First-principles data

adsorbate-free Ru(0001) against model SiOCH (methylated a-SiO2, 2.8 Si-bound CH3 and 1.4 OH per square nanometre), initial uptake of tricarbonyl(2,3-dimethylbutadiene)ruthenium after the inhibitor aniline (100 Pa; a full layer wherever it stays), P_prec = 10 Pa by transition-state theory on rev-vdW-DF2//r2SCAN+rVV10 (no better than guessing on published processes) (remark: this method missed its lab check on sticking probabilities; first steps on ideal surfaces, not a film's selectivity; one patch of a glass that a learned potential made; the limits are for a further step that takes 1 s or no time; the slab may have a lower form; this approach missed its lab check on selectivity; uptake on Ru(0001) may be too high; uptake on SiOCH is rough) → lower estimate of log10 of the relative uptake rate, Ru(0001) vs. SiOCH, at T = 250 °C 12.6, lower estimate of log10 of the relative uptake rate, Ru(0001) vs. SiOCH, at T = 350 °C 11.6, upper limit of the log10 uptake-rate ratio Ru(0001)/SiOCH at 250 °C 15.0, upper limit of the log10 uptake-rate ratio Ru(0001)/SiOCH at 350 °C 14.0